When the model's only Al atom bonded to four W and three O in the amorphous Al2O3 in a stack of amorphous Al2O3 film between (110)-oriented tungsten electrodes is calculated with PBEsol on r²SCAN geometries (remark: atoms' shifts narrowly missed their lab check; one small model of the interface; the stack has a lower, rebuilt form; the shift's zero is unsure by a few tenths of an eV; the frozen core made Al's shifts 12% off in test molecules), the initial-state Al 2p binding-energy shift (relative to the mean line 3 to 5.5 Å from the metal in the amorphous Al2O3) is -0.67 eV.